Simulation summary

- GaN in the flat-layer P6_3/mmc-type hexagonal structure (planarity imposed), 16.7% of cation sites occupied by B, epitaxially strained to the (0001) plane of the wurtzite phase at -1% biaxial strain, single Ga₄₀B₈N₄₈ SQS: r2SCAN+rVV10 (remark: not checked against measurements) energy relative to the wurtzite film 438.2 meV per formula unit
- AlN in the flat-layer P6_3/mmc-type hexagonal structure (planarity imposed), 33.3% of cation sites occupied by Sc, epitaxially strained to the (0001) plane of the wurtzite phase at +3% biaxial strain, single Al₃₂Sc₁₆N₄₈ SQS: r²SCAN (remark: not checked against measurements) energy relative to the wurtzite film 76.3 meV per formula unit
- AlN in the flat-layer P6_3/mmc-type hexagonal structure (planarity imposed), 50% of cation sites occupied by Sc, epitaxially strained to the (0001) plane of the wurtzite phase at -3% biaxial strain, single Al₂₄Sc₂₄N₄₈ SQS: HSE06 on r2SCAN+rVV10 geometries (remark: not checked against measurements) energy relative to the wurtzite film 250.6 meV per formula unit
- AlN in the flat-layer P6_3/mmc-type hexagonal structure (planarity imposed), 8.33% of cation sites occupied by B, epitaxially strained to the (0001) plane of the wurtzite phase at +3% biaxial strain, single Al₄₄B₄N₄₈ SQS: HSE06 on r2SCAN+rVV10 geometries (remark: not checked against measurements) energy relative to the wurtzite film 232.5 meV per formula unit
- AlN, layered hexagonal, buckling suppressed by constraint, cation-site dopants Ca (8.33%) and Si (8.33%), epitaxially strained to the (0001) plane of the wurtzite phase at -1% biaxial strain, single Al₄₀Ca₄Si₄N₄₈ SQS: DFT-LDA (remark: not checked against measurements) energy relative to the wurtzite film 509.3 meV per formula unit
- Al₀.₇₅Sc₀.₂₅N in the flat-layer P6_3/mmc-type hexagonal structure (planarity imposed), 16.7% of cation sites occupied by Ga, epitaxially strained to the (0001) plane of the wurtzite phase at 0% biaxial strain, single Al₂₈Sc₁₂Ga₈N₄₈ SQS: GGA-PBEsol (remark: not checked against measurements) energy relative to the wurtzite film 293.1 meV per formula unit
- layered hexagonal (held flat) GaN with La on 33.3% of the cation sites, clamped to the wurtzite phase's (0001) plane at +3% biaxial strain, one quasi-random Ga32La16N48 cell: HSE06 on r2SCAN+rVV10 geometries (remark: not checked against measurements) energy relative to the wurtzite film 261.3 meV per formula unit
- layered hexagonal (held flat) AlN with B on 4.17% of the cation sites, clamped to the wurtzite phase's (0001) plane at +3% biaxial strain, one quasi-random Al46B2N48 cell: GGA-PBEsol (remark: not checked against measurements) energy relative to the wurtzite film 206.1 meV per formula unit
- layered hexagonal (held flat) GaN with Sc on 50% of the cation sites, clamped to the wurtzite phase's (0001) plane at -3% biaxial strain, one quasi-random Ga24Sc24N48 cell: HSE06 on r2SCAN+rVV10 geometries (remark: not checked against measurements) energy relative to the wurtzite film 378.9 meV per formula unit
- GaN in the flat-layer P6_3/mmc-type hexagonal structure (planarity imposed), 16.7% of cation sites occupied by Sc, epitaxially strained to the (0001) plane of the wurtzite phase at 0% biaxial strain, single Ga₄₀Sc₈N₄₈ SQS: r²SCAN (remark: not checked against measurements) energy relative to the wurtzite film 445.9 meV per formula unit
- AlN in the flat-layer P6_3/mmc-type hexagonal structure (planarity imposed), 8.33% of cation sites occupied by In, epitaxially strained to the (0001) plane of the wurtzite phase at +2% biaxial strain, single Al₄₄In₄N₄₈ SQS: GGA-PBEsol (remark: not checked against measurements) energy relative to the wurtzite film 294.2 meV per formula unit
- layered hexagonal (held flat) AlN with La on 16.7% of the cation sites, clamped to the wurtzite phase's (0001) plane at 0% biaxial strain, one quasi-random Al40La8N48 cell: GGA-PBEsol (remark: not checked against measurements) energy relative to the wurtzite film 410.5 meV per formula unit
- Al₀.₆₇Sc₀.₃₃N in the flat-layer P6_3/mmc-type hexagonal structure (planarity imposed), 16.7% of cation sites occupied by B, epitaxially strained to the (0001) plane of the wurtzite phase at 0% biaxial strain, single Al₂₄Sc₁₆B₈N₄₈ SQS: GGA-PBEsol (remark: not checked against measurements) energy relative to the wurtzite film 192.6 meV per formula unit
- layered hexagonal (held flat) AlN with La on 8.33% of the cation sites, clamped to the wurtzite phase's (0001) plane at +1% biaxial strain, one quasi-random Al44La4N48 cell: r2SCAN+rVV10 (remark: not checked against measurements) energy relative to the wurtzite film 383.6 meV per formula unit
- layered hexagonal (held flat) GaN with La on 8.33% of the cation sites, clamped to the wurtzite phase's (0001) plane at +1% biaxial strain, one quasi-random Ga44La4N48 cell: GGA-PBEsol (remark: not checked against measurements) energy relative to the wurtzite film 444.1 meV per formula unit
- layered hexagonal (held flat) AlN, clamped to the wurtzite phase's (0001) plane at -3% biaxial strain: HSE06 on r2SCAN+rVV10 geometries (remark: not checked against measurements) energy relative to the wurtzite film 700.5 meV per formula unit
- GaN in the flat-layer P6_3/mmc-type hexagonal structure (planarity imposed), 8.33% of cation sites occupied by Gd, epitaxially strained to the (0001) plane of the wurtzite phase at -1% biaxial strain, single Ga₄₄Gd₄N₄₈ SQS: DFT-LDA (remark: not checked against measurements) energy relative to the wurtzite film 557.9 meV per formula unit
- GaN in the flat-layer P6_3/mmc-type hexagonal structure (planarity imposed), 16.7% of cation sites occupied by Y, epitaxially strained to the (0001) plane of the wurtzite phase at +3% biaxial strain, single Ga₄₀Y₈N₄₈ SQS: HSE06 on r2SCAN+rVV10 geometries (remark: not checked against measurements) energy relative to the wurtzite film 328.6 meV per formula unit
- AlN in the flat-layer P6_3/mmc-type hexagonal structure (planarity imposed), 16.7% of cation sites occupied by Lu, epitaxially strained to the (0001) plane of the wurtzite phase at +2% biaxial strain, single Al₄₀Lu₈N₄₈ SQS: DFT-LDA (remark: not checked against measurements) energy relative to the wurtzite film 212.2 meV per formula unit
- AlN, layered hexagonal, buckling suppressed by constraint, cation-site dopants Mg (25%) and Ta (12.5%), epitaxially strained to the (0001) plane of the wurtzite phase at -2% biaxial strain, single Al₃₀Mg₁₂Ta₆N₄₈ SQS: DFT-LDA (remark: not checked against measurements) energy relative to the wurtzite film 339.2 meV per formula unit
- layered hexagonal (held flat) GaN with Sc on 41.7% of the cation sites, clamped to the wurtzite phase's (0001) plane at +3% biaxial strain, one quasi-random Ga28Sc20N48 cell: DFT-LDA (remark: not checked against measurements) energy relative to the wurtzite film 100.3 meV per formula unit
- layered hexagonal (held flat) ZnO with Mg on 50% of the cation sites, clamped to the wurtzite phase's (0001) plane at -1% biaxial strain, one quasi-random Zn24Mg24O48 cell: r2SCAN+rVV10 (remark: not checked against measurements) energy relative to the wurtzite film 233.6 meV per formula unit
- Al₀.₆₇Sc₀.₃₃N in the flat-layer P6_3/mmc-type hexagonal structure (planarity imposed), 8.33% of cation sites occupied by Ga, epitaxially strained to the (0001) plane of the wurtzite phase at -1% biaxial strain, single Al₂₈Sc₁₆Ga₄N₄₈ SQS: DFT-LDA (remark: not checked against measurements) energy relative to the wurtzite film 268.0 meV per formula unit
- layered hexagonal (held flat) GaN with Y on 33.3% of the cation sites, clamped to the wurtzite phase's (0001) plane at +2% biaxial strain, one quasi-random Ga32Y16N48 cell: r2SCAN+rVV10 (remark: not checked against measurements) energy relative to the wurtzite film 254.3 meV per formula unit